Simulation summary

r²SCAN gives cubic Au7As in Fm-3m, No. 225 a reflectance (450 nm) of 61 %, a reflectance (550 nm) of 66 %, a reflectance (633 nm) of 72 % and a reflectance (650 nm) of 72 %.